Simulation summary

zirconium monotelluride in P6₃/mmc, hexagonal, in the TiTe lattice by hybrid DFT (HSE06) -> calculated E_gap 0.00 eV
36H-carborundum in P3m1, trigonal, -0.5% (0001) biaxial strain by DFT-PBEsol -> ε(0) 10.6 [experiment: unstrained SiC (phase not stated): static permittivity = 10 (at high frequency)]